Calculated properties

| formula | case | functional | remark | result |
|---|---|---|---|---|
| otherwise H-covered Si(001)-(2×1) with SB steps (rebonded) | reaction GeH3SiH3(g) → GeH3* + SiH3* (dissociative adsorption) at two neighbouring rebonded atoms at a step's foot (bare Si and bare Si), 4.73 nm² surface cell | transition-state theory on RPBE//r2SCAN+rVV10 | r2SCAN+rVV10 missed its lab check on barriers | log10 of the rate in s⁻¹ per unoccupied site for gas-phase reactant at 1 Torr crossing the barrier at 400 °C -1.7; log10 of the rate in s⁻¹ per unoccupied site for gas-phase reactant at 1 Torr crossing the barrier at 600 °C -0.9; log10 of the rate in s⁻¹ per unoccupied site for gas-phase reactant at 1 Torr crossing the barrier at 800 °C -0.5; log10 of the rate in s⁻¹ per unoccupied site for gas-phase reactant at 1 Torr crossing the barrier at 1000 °C -0.1 |
| OH-terminated α-quartz SiO2(0001) (9.7 geminal silanols/nm²) | etch step (*O)2Si(OH)2 + HF(g) → (*O)2SiF(OH) + H2O(g) (HF replacing OH), 1.44 nm² surface cell | transition-state theory on ωB97M-V//r2SCAN+rVV10 with a CCSD(T) cluster correction | r2SCAN+rVV10 missed its lab check on barriers | base-10 logarithm of the forward rate per unoccupied site in s⁻¹, from the gas at 1 Torr, 25 °C -11.4; base-10 logarithm of the forward rate per unoccupied site in s⁻¹, from the gas at 1 Torr, 250 °C -5.6; base-10 logarithm of the forward rate per unoccupied site in s⁻¹, from the gas at 1 Torr, 600 °C -2.5; log10 k (k in s⁻¹) at 25 °C, starting from the adsorbed state -8.1; log10 k (k in s⁻¹) at 250 °C, starting from the adsorbed state 0.7; log10 k (k in s⁻¹) at 600 °C, starting from the adsorbed state 5.3 |